amorphous InGaZnO$_{4}$ with a low mass density of 5.24 g cm⁻³, O atom (bonded to 2 In and 2 Zn; to 1 In and 2 Zn without the defect; 3.17 Å from the defect) at an O vacancy (charge +2; the missing O was bonded to 3 In and 1 Zn; nearest metals In at 2.4 Å, In at 2.6 Å, Zn at 2.8 Å, In at 3.2 Å and Zn at 3.3 Å); LAK on r2SCAN geometries (remark: such values missed their lab check; a learned potential made the glass; includes a lasting rearrangement of the glass); quadrupole coupling C_Q of ¹⁷O: 1.73 MHz